First-principles data

[DFT (r2SCAN)] SrHgIn₂Ge (I4mm), -1.6% (110) biaxial strain: volume per atom = 26.2 Å³ per atom
[r2SCAN+rVV10] mercury dichloride (P3m1): mass per unit volume = 5.926 g/cm^3, mean NN distance = 2.684 Å, lattice parameter along the a axis = 3.900 Å, unit-cell parameter c = 17.33 Å, average distance from the Cl site to its 3 nearest neighbors = 2.684 Å; vs measured: HgCl2 (Pnma): density 5.44 g/cm³